Calculated properties

[r²SCAN] Cr1 Ti1 [P63/mmc]: plasma frequency = 0.91 eV, rms Fermi velocity = 1.19 ×10⁵ m/s, resistivity times mean free path = 79.0 ×10⁻¹⁶ Ω m², lowest plasma frequency = 0.83 eV, highest plasma frequency = 0.94 eV, resistivity times mean free path along best axis = 73.1 ×10⁻¹⁶ Ω m²
[r²SCAN] Hf4 Sc3 [P63/m]: resistivity times mean free path along worst axis = 22.9 ×10⁻¹⁶ Ω m²
[r²SCAN] Pd1 Rh1 Sn1 [P63/mmc]: states at the Fermi level = 0.36 per eV per atom
[r²SCAN] ZrPd9Ga2 [P4/mmm]: electrons per atom (filled shells, Ga 4p) = 1.9, band centre from the Fermi level (filled shells, Ga 4p) = -3.78 eV
[r²SCAN] Ca1 Si3 Y1 [Cmcm]: unscreened plasma energy of free electrons = 3.71 eV, least unscreened plasma energy over polarisations = 3.10 eV, lowest plasmon = 14.93 eV, plasmonic quality −ε1/ε2 at 633 nm = 0.22, sunlight absorbed by an opaque piece = 43 %, daylight through a 10 nm film = 33 %
[r²SCAN] F2 La2 O1 Se1 [R-3m]: elastic constant (C11) = 170 GPa, elastic constant (C12) = 78.8 GPa, elastic constant (C13) = 55.3 GPa, elastic constant (C33) = 161 GPa, elastic constant (C44) = 45.1 GPa, elastic constant (C14) = 6.3 GPa
[r2SCAN+rVV10 shifted to the HSE06 gap] C5H6ClNO5 [P-1]: onset of direct absorption at 1 per μm = 4.14 eV, calculated onset above band gap = 0.12 eV, onset of direct absorption at 10 per μm = 4.16 eV, direct absorption at 589 nm = 0.00 per μm, efficiency of an ideal solar cell 0.5 μm thick by direct absorption = 0.0 %
[r²SCAN] Ce2 Cr1 Ir1 O2 P2 [P-4m2]: interband ε2 (0.5 eV) = 23, interband ε2 (0.75 eV) = 30, interband ε2 (1 eV) = 19, interband ε2 (1.25 eV) = 12, interband ε2 (1.5 eV) = 12, interband ε2 (2 eV) = 9.3
[r²SCAN] Cu1 Nd1 Sn1 [P63mc]: nearest neighbours (Cu–Sn) = 2.70 Å, nearest neighbours (Nd–Cu) = 3.03 Å
[r2SCAN+rVV10] Mo1 Se2 Te2 W1 [P3m1]: volume = 23 Å³ per atom
[r²SCAN] Al4 Pt2 Ti1 [R-3m]: states at Fermi level with spin-orbit coupling = 0.45 per eV per atom, cohesive energy with spin-orbit coupling = 5.12 eV/atom
[r²SCAN] Sr2Ni3GaGe4 [P-4m2]: plasma frequency = 4.57 eV, rms Fermi velocity = 5.91 ×10⁵ m/s, resistivity times mean free path = 14.3 ×10⁻¹⁶ Ω m², lowest plasma frequency = 3.32 eV, highest plasma frequency = 5.08 eV, resistivity times mean free path along best axis = 11.7 ×10⁻¹⁶ Ω m²
[r²SCAN] Ba1 Pd1 Si3 Sr1 [Fmmm]: states at the Fermi level = 0.51 per eV per atom
[r²SCAN] Au1 P1 Zr2 [R-3m]: interband ε2 (0.5 eV) = 49, interband ε2 (0.75 eV) = 44, interband ε2 (1 eV) = 34, interband ε2 (1.25 eV) = 31, interband ε2 (1.5 eV) = 28, interband ε2 (2 eV) = 15
[r2SCAN+rVV10] HfInBi2 [R-3m]: states at Fermi level with spin-orbit coupling = 0.35 per eV per atom
[r²SCAN] Sc10RuZn3 [P63/mmc]: electrons per atom (filled shells, Sc 3d) = 1.9, band centre from the Fermi level (filled shells, Sc 3d) = -1.20 eV, electrons per atom (filled shells, Ru 4d) = 7.6, band centre from the Fermi level (filled shells, Ru 4d) = -2.62 eV, electrons per atom (filled shells, Zn 3d) = 9.9, band centre from the Fermi level (filled shells, Zn 3d) = -7.08 eV